DFT results

Task: estimate the r²SCAN result for tetragonal Ti₅VPd₄ in P4/mmm, #123.
Answer: magnetisation μ_0M 0.080 T and Fermi-level spin polarization 5 %

Q: What does r2SCAN+U give for EuGe2VO7 in C2?
A: The magnetisation μ_0M is 0.67 T and the Fermi-level spin polarization is 100 %.

Task: estimate the r²SCAN result for Co6RhPt in P-6m2.
Answer: magnetisation μ_0M 1.54 T and Fermi-level spin polarization -66 %

Q: What does r²SCAN give for CeAm3O8 in R-3m?
A: The magnetisation μ_0M is 1.11 T and the Fermi-level spin polarization is 100 %.

Q: What does r²SCAN give for La2MnRh4Sb3 in P-4m2?
A: The magnetisation μ_0M is 0.017 T and the Fermi-level spin polarization is 13 %.

Task: estimate the r2SCAN+rVV10 result for Y4MgS2 in Cmcm.
Answer: magnetisation μ_0M 0.033 T and Fermi-level spin polarization 1 %

Q: What does r2SCAN+rVV10 give for monoclinic Cs₂Ce₃S₆ in C2/m, #12?
A: The magnetisation μ_0M is 0.064 T and the Fermi-level spin polarization is 100 %.

Q: What does r²SCAN give for BaLa3Ru in Amm2?
A: The magnetisation μ_0M is 0.029 T and the Fermi-level spin polarization is 0.0 %.

Task: estimate the r²SCAN result for hexagonal YbRh₆As₄ in P6̄m2, #187.
Answer: magnetisation μ_0M 0.009 T and Fermi-level spin polarization -31 %

Q: What does r²SCAN give for orthorhombic V₉GaGeSi in Pmm2, #25?
A: The magnetisation μ_0M is 0.22 T and the Fermi-level spin polarization is -32 %.

Q: What does r²SCAN give for orthorhombic Zr₅Fe₆Al in Immm, #71?
A: The magnetisation μ_0M is 0.46 T and the Fermi-level spin polarization is -27 %.

Q: What does r²SCAN give for tetragonal Ti₃CrMn₄ in P4/mmm, #123?
A: The magnetisation μ_0M is 0.30 T and the Fermi-level spin polarization is -46 %.

Q: What does r²SCAN give for calcite-type YbBO₃?
A: The magnetisation μ_0M is 0.20 T.

Task: estimate the r2SCAN+U result for tetragonal MnRh₂O₆ in P4₂/mnm, #136.
Answer: magnetisation μ_0M 0.13 T and Fermi-level spin polarization 21 %

Task: estimate the r²SCAN result for cubic RbLi₄Zn₃F₁₂ in Im3̄, #204.
Answer: magnetisation μ_0M 0.054 T and Fermi-level spin polarization -100 %

Task: estimate the r²SCAN result for rhombohedral SrAl₃(BO₃)₄ in R32, #155.
Answer: magnetisation μ_0M 0.062 T

Task: estimate the r²SCAN result for Sc2Co3Ru in R-3m.
Answer: magnetisation μ_0M 0.60 T and Fermi-level spin polarization -54 %

Q: What does r2SCAN+U give for orthorhombic Fe₄OF₇ in Cmc2₁, #36?
A: The magnetisation μ_0M is 0.081 T.

Q: What does r2SCAN+U+rVV10 give for triclinic RbV₂Br₈ in P1̄, #2?
A: The magnetisation μ_0M is 0.090 T and the Fermi-level spin polarization is 100 %.

Q: What does r²SCAN give for monoclinic Li₂CrUSe₄ in P2/m, #10?
A: The magnetisation μ_0M is 0.41 T and the Fermi-level spin polarization is 100 %.

Task: estimate the r2SCAN+rVV10 result for orthorhombic Ba₃PuSe₇ in Imm2, #44.
Answer: magnetisation μ_0M 0.14 T

Q: What does r²SCAN give for tetragonal PdSbO₄ in I4₁md, #109?
A: The magnetisation μ_0M is 0.17 T and the Fermi-level spin polarization is 99 %.

Task: estimate the r2SCAN+U result for tetragonal CuCrTeO₆ in P4₂nm, #102.
Answer: magnetisation μ_0M 0.13 T and Fermi-level spin polarization 100 %

Task: estimate the r2SCAN+rVV10 result for RbLiIrCl6 in P312.
Answer: magnetisation μ_0M 0.047 T